Simulation summary

r2SCAN+U+rVV10 gives KSr3Cu4Cl12 [R32] an unsigned quadrupole coupling constant (QCC) of Sr of 15.1 MHz and a highest Sr NQR frequency of 2.33 MHz.
r2SCAN+rVV10 predicts that TaOF₃ (tantalum oxytrifluoride) [No. 63] has an unsigned quadrupole coupling constant (QCC) of O of 1.60 MHz and a highest O NQR frequency of 0.463 MHz.
DFT-r2SCAN gives Au₆Ge₂Bi [No. 12] an unsigned quadrupole coupling constant (QCC) of Bi of 154 MHz and a highest Bi NQR frequency of 25.6 MHz.
r2SCAN+rVV10 gives BaSr₂GeO [No. 123] an unsigned quadrupole coupling constant (QCC) of Sr of 66.9 MHz, a highest Sr NQR frequency of 11.2 MHz, an electric field gradient (EFG) Vzz at germanium nuclei of 4.55 ×10²¹ V/m², an electric field gradient asymmetry η at the germanium nucleus of 0.00, an unsigned quadrupole coupling constant (QCC) of Ge of 21.6 MHz and a highest Ge NQR frequency of 3.59 MHz.